Calculated properties

| compound | system | method | remark | mean length of the stretching bonds [Å] |
|---|---|---|---|---|
| amorphous SiO2 with 4.1 Si-CH3 per nm² | band of the symmetric Si-C stretch of CH3 bonded to Si (one mode per cell), 1.5 nm² cell | DFT-PBEsol | one small patch, and a learned potential made the glass | 1.850 |